According to HSE06 hybrid DFT, Ag2 Cu1 Si1 (P4/mmm, tetragonal) has a computed band gap of 0.00 eV.